Computed values

ZrTaIr₂ (space group P4/mmm) by TM → density of states within about 0.4 eV of the Fermi energy 0.721 states/eV per atom
Mo₅Ge₃C (space group P6₃/mcm), rhenium incorporated on the molybdenum sublattice (8-fold site), 1 of 20 replaced by DFT-HSE06 → energy of substitution 0.62 eV
RbK2Cu3As2 (space group R-3m), Bi substituting for As, 1 in 8 by r2SCAN+D3(BJ)-ATM → computed largest E_g near the Fermi energy 1.318 eV, computed HOMO-LUMO gap 1.318 eV
La₂Pt₃InSi₄ (space group P-4m2), neutral platinum-on-silicon antisite defect (site 2 of 3), supercell size: 30 atoms, reference: pure elements by DFT-HSE06 (remark: doubtful: it includes the strain energy of another functional's geometry) → ΔE_f 1.07 eV
Mg₂PdAl(0001) surface (space group P6₃/mmc), slab thickness = 8.6 Å by mBEEF → density of states within about 0.2 eV of the Fermi energy 0.317 states/eV per atom
Zn₂CdHgTe₄ (space group I-42m) by SevenNet-0+D3(BJ) (machine-learned potential) → shear modulus (VRH average) 11.03 GPa, polycrystalline Young's modulus (Hill) 30.61 GPa, elastic constant C11 53.54 GPa, elastic constant C12 41.19 GPa, elastic constant C13 41.46 GPa, elastic constant C33 54.51 GPa
FePt₅(110) surface (space group P4/mmm), slab thickness = 5.8 Å by MEAM (force field) → surface energy σ 2.41 J m-2
La₄AgAl(110) surface (space group P4/mmm), slab thickness = 10.9 Å by DFT-r2SCAN → surface energy σ 0.75 J m-2
Pt₅Ni₃ (space group P4/mmm), zinc incorporated on the nickel sublattice (site 1 of 2), x_Zn = 16.7% by DFT (LDA) → density of states within about 0.4 eV of the Fermi energy 1.409 states/eV per atom, spin polarization near E_F -16.49 %, largest local magnetic moment (spin contribution) 0.561 Bohr magnetons
LuFe₂Si₂(100) surface (space group I4/mmm), slab thickness = 7.7 Å by HSE12s (remark: doubtful: it includes the strain energy of another functional's geometry) → surface energy σ -0.66 J m-2
Mg₃Y₂Cu (space group P6₃/mmc), manganese incorporated on the magnesium sublattice, x_Mn = 16.7% by optB86b-vdW → density of states within about 0.4 eV of the Fermi energy 1.040 states/eV per atom, spin polarization near E_F -18.04 %, net spin magnetisation per cell 2.564 Bohr magnetons, largest local magnetic moment (spin contribution) 3.289 Bohr magnetons
BaMg₉Al₃ (space group C2/m), copper incorporated on the magnesium sublattice (10-fold site), 1 of 36 replaced by DFT-PBEsol (remark: doubtful) → density of states within about 0.4 eV of the Fermi energy 0.419 states/eV per atom